Formula  Theory  Remark  Log10 of the desorption rate constant in s⁻¹ (200 °C)  Log10 of the desorption rate constant in s⁻¹ (300 °C)  Log10 of the desorption rate constant in s⁻¹ (400 °C)
MoCl4 adsorbed on Mo(111)  detailed balance with unit sticking on RPBE//rev-vdW-DF2  the same calculation in rev-vdW-DF2 missed its lab check on binding energies; some starts fell apart, so it may be short-lived  -21.5  -14.7  -9.9